Simulation summary

crystal; symmetry; case; method; remark; ΔE_B(K 2p) relative to K_Sn (q = -1) [eV]
alpha-SnO; P4/nmm; K on Sn's site next to interstitial H, charge 0, atom: K with 4 O at 2.60 to 2.79 Å, part of the defect; PBEsol ΔSCF on r2SCAN geometries; such values missed their lab check, which had only other elements; 0.46